Formula, Space group, Method, Magnetization M [μB/atom]
MgNiO2, #47, LDA+U, 0.00
MnAu2Sn, #225, optB86b-vdW+SOC, 1.04